With vdW-DF3-opt2, we obtain for La4Ag3Zn (P4/mmm) a formation enthalpy of -0.29 eV/atom.
With DFT-PBEsol, we obtain for HfGe2 (Cmcm) a formation enthalpy of -0.56 eV/atom.
With PET-OMat-S (machine-learned potential), we obtain for LiCaP (P-6m2) a formation enthalpy of -0.90 eV/atom.
Calculations on Cu1 K1 O1 (Cmcm, no. 63) with SevenNet-l3i5 (machine-learned potential) yield a formation enthalpy of -1.00 eV/atom.
With r2SCAN+rVV10, we obtain for C2 Ti1 V1 (R3m, no. 160) a formation enthalpy of -0.62 eV/atom.
Calculations on Ag3 Y2 Zr1 (P-3m1, no. 164) with BLYP (remark: doubtful: it includes the strain energy of another functional's geometry) yield a formation enthalpy of -0.20 eV/atom.
Calculations on Ag1 Bi1 Cl6 Rb2 (Fm-3m, no. 225) with DFT-PBEsol yield a formation enthalpy of -1.33 eV/atom.
With PET-OMat-S (machine-learned potential), we obtain for TiAu2Al (P63/mmc) a formation enthalpy of -0.41 eV/atom.
Calculations on K1 Rb1 S4 Sc2 (P-6m2, no. 187) with DFT-PBEsol yield a formation enthalpy of -1.81 eV/atom.
Calculations on Hf2 N2 Zr1 (R-3m, no. 166) with optB86b-vdW yield a formation enthalpy of -1.65 eV/atom.
With DFT-r2SCAN, we obtain for Ag2 B1 In1 S4 (I-4, no. 82) a formation enthalpy of -0.47 eV/atom.
With DFT-PBEsol, we obtain for Gd3 Na2 Rb1 S6 (C2/m, no. 12) a formation enthalpy of -1.86 eV/atom.
With DFT (LDA), we obtain for WCu5 (P-62m) a formation enthalpy of 0.25 eV/atom.
With DFT-r2SCAN, we obtain for Nb1 Ta1 W2 (C2/m, no. 12) a formation enthalpy of -0.05 eV/atom.
Calculations on Li1 Ni1 Pb1 Sc1 (F-43m, no. 216) with RPA@r2SCAN (remark: doubtful: it includes the strain energy of another functional's geometry) yield a formation enthalpy of -0.45 eV/atom.
Calculations on C2 P2 Ti3 V1 (P3m1, no. 156) with PET-OMAD-S (machine-learned potential) yield a formation enthalpy of -1.06 eV/atom.